Computed values

[rev-vdW-DF2] SiCl2CH3 on Co(0001) (remark: this method missed its lab check): ΔEf [CH4(g)/SiH4(g)/HCl(g)/H2(g) reference] = -2.90 eV
[RPBE//rev-vdW-DF2] PH2 adsorbed on Rh(111) (remark: the same calculation in rev-vdW-DF2 missed its lab check; some starts fell apart, so it may be short-lived): ΔEf [PH3(g)/H2(g) reference] = -1.43 eV
[HISS] vacant O site near the boundary between non-crystalline Al2O3 and non-crystalline InGaZnO4, z = 0.7 Å into a-InGaZnO4 (z = 0 at interface 2), bonding neighbors: 1 Al, 1 Ga, 1 In, EF = 0 at the a-InGaZnO4 VBM, O2 molecules as chemical potential reference (remark: one site in one model; not checked against measurements): ΔHf (q = +1) = 2.71 eV, ΔHf (q = 0) = 5.09 eV
[DFT (r2SCAN)] Nb4N3 (I4/mmm), neutral niobium monovacancy (remark: not checked against measurements): E_form vs. elemental bulk Nb = 1.73 eV
[DFT (r2SCAN)] single N-for-O substitution in an amorphous oxide with cation composition In:Ga:Zn = 1:3:2, for EF at the conduction band minimum and ½N2 and ½O2 reservoirs, at the oxygen site formerly bound to gallium at 1.85, 1.87 and 1.89 Å (remark: a learned potential made the glass; not checked against measurements, and a related check on crystals missed; one site in one model): charged-state formation energy (q = +1) = 5.67 eV, charged-state formation energy (q = -1) = 3.32 eV
[r2SCAN+rVV10//rev-vdW-DF2] CF on Ru(0001) (remark: the same calculation in rev-vdW-DF2 missed its lab check): ΔEf (vs. CH4(g), HF(g), H2(g)) = 1.12 eV
[HSE06 (relaxed in HSE06)] chlorine interstitial (Cl_i) in a-In-Ga-Zn-O with In:Ga:Zn = 1:1:2, site where the -1 charge state is a chloride anion, Cl coordinated to one Ga at 2.61 Å and two In at 2.62 and 2.70 Å, EF at the conduction band edge, with respect to 1/2 Cl2 (remark: a learned potential made the glass; not checked against measurements; one site in one model): charged-state formation energy (q = -1) = -1.01 eV
[DD-PBE0] single F-for-O substitution in an amorphous oxide with cation composition In:Ga:Zn = 3:1:2, on the oxygen site formerly bound to gallium at 1.88 Å, zinc at 2.01 Å and indium at 2.10 and 2.16 Å, Fermi energy at the conduction band edge, with respect to ½F2 and ½O2 (remark: a learned potential made the glass; not checked against measurements; one site in one model; may include the glass's own relaxation): charged-state formation energy (q = +1) = -0.52 eV
[optB88-vdW//rev-vdW-DF2] CHC on Mo(110) (remark: the same calculation in rev-vdW-DF2 missed its lab check): ΔEf [CH4(g)/H2(g) reference] = 1.11 eV
[r2SCAN+rVV10//rev-vdW-DF2] CH3C(CH2)NH adsorbed on NiSi(111) exposing both Ni and Si atoms (remark: the same calculation in rev-vdW-DF2 missed its lab check): ΔEf (vs. CH4(g), NH3(g), H2(g)) = 1.30 eV
[r2SCAN+rVV10//rev-vdW-DF2] Ti(CH3NCH2)(N(CH3)2)Cl2 adsorbed on N/Ti-terminated TiN(100) (remark: the same calculation in rev-vdW-DF2 missed its lab check): ΔE_form, energy zero set by solid Ti and CH4, NH3, HCl and H2 gases = -2.74 eV
[rev-vdW-DF2] Al(acac) adsorbed on Al/Ni-terminated NiAl(110), acac: acetylacetonate (remark: this method missed its lab check): formation energy ΔEf with respect to solid aluminum and gaseous CH4, H2O and H2 = 2.69 eV
[HSE06+D3(BJ)] O vacancy near the a-HfO2/monolayer-MoS2 interface, a-HfO2, distance to interface 1: 1.1 Å, site coordination: 2 Hf, EF = E_VBM(ML MoS2), reference: O2 molecule (remark: one site in one model; the defect moves or rebonds away from this site; not converged with the cell's size; not checked against measurements): ΔHf (q = 0) = 5.66 eV
[RPBE//rev-vdW-DF2] Al(CH3)3F adsorbed on Al-terminated γ-TiAl(110) (remark: the same calculation in rev-vdW-DF2 missed its lab check): formation energy ΔEf with respect to solid aluminum and gaseous CH4, HF and H2 = 0.37 eV
[r2SCAN+rVV10//rev-vdW-DF2] SiBr3* on Si-terminated C54-TiSi2(111) (remark: the same calculation in rev-vdW-DF2 missed its lab check): ΔEf (vs. HBr(g), SiH4(g), H2(g)) = -3.36 eV
[DFT (r2SCAN)] interstitial N2 molecule in InGaZnO4 (amorphous, low density, 5.53 g/cm³), at a void-edge site hosting molecular N2 at q = 0, neither N coordinated to a metal, EF = EC, N2 gas reference (remark: a learned potential made the glass; not checked against measurements; without dispersion; one site in one model): charged-state formation energy (q = 0) = -0.11 eV
[DFT (r2SCAN)] amorphous In2O3 with one O atom replaced by Cl, oxygen position formerly bound to four indium atoms at 2.06, 2.13, 2.21 and 2.44 Å, Fermi level at the bottom of the conduction band, relative to half a molecule each of Cl2 and O2 (remark: a learned potential made the glass; not checked against measurements; one site in one model): charged-state formation energy (q = +1) = 1.42 eV
[rev-vdW-DF2] adsorbed CH3C on the Ni-terminated (100) surface of δ-Ni2Si (axis convention b < a < c) (remark: this method missed its lab check): ΔEf [CH4(g)/H2(g) reference] = 2.02 eV
[optB88-vdW//rev-vdW-DF2] Mo(CH3NCH2)(N(CH3)2) adsorption on Si-terminated Mo3Si(110) (remark: the same calculation in rev-vdW-DF2 missed its lab check): formation energy ΔEf with respect to solid molybdenum and gaseous CH4, NH3 and H2 = 2.46 eV
[DD-PBE0] interstitial O2 in amorphous In-Ga-O (In:Ga = 2:1), cavity-adjacent site, triplet η¹-O2 on In when q = 0, r(In–O) = 2.46 Å, terminal O not metal-coordinated, EC − EF = 0, relative to O2(g) (remark: a learned potential made the glass; not checked against measurements, and a related check on crystals missed; without dispersion; one site in one model): charged-state formation energy (q = 0) = 2.46 eV, charged-state formation energy (q = -1) = 0.73 eV, charged-state formation energy (q = -2) = -0.39 eV
[DD-PBE0] amorphous Ga2O3 with one O atom replaced by N, for EF at the conduction band minimum and ½N2 and ½O2 reservoirs, at the oxygen site formerly bound to gallium at 1.83, 1.93 and 1.95 Å (remark: a learned potential made the glass; not checked against measurements, and a related check on crystals missed; a single hole may be bound too weakly; one site in one model): charged-state formation energy (q = 0) = 4.73 eV
[rev-vdW-DF2] c-[CH(SiH2)CHCHCHCH] adsorbed on Mo5Si3(110) with Si termination (remark: this method missed its lab check): ΔEf (vs. SiH4(g), CH4(g), H2(g)) = 3.89 eV
[HISS] N on O's site in amorphous In-Ga-Zn oxide (In:Ga:Zn = 2:1:2), at an O site originally bonded to Zn at 1.98 Å, In at 2.08 Å, In at 2.09 Å, Fermi level at the conduction band minimum, against ½N2 and ½O2 (remark: a learned potential made the glass; not checked against measurements, and a related check on crystals missed; a single hole may be bound too weakly; one site in one model): charged-state formation energy (q = 0) = 4.57 eV
[hybrid DFT (HSE06)] single F-for-O substitution in an amorphous oxide with cation composition In:Ga:Zn = 4:1:1, O site originally coordinated by Ga (2.07 Å) and three In (2.18, 2.19, 2.20 Å), EF at the CBM, referenced to ½F2 and ½O2 (remark: a learned potential made the glass; not checked against measurements; one site in one model): charged-state formation energy (q = +1) = -1.58 eV, charged-state formation energy (q = -1) = 1.97 eV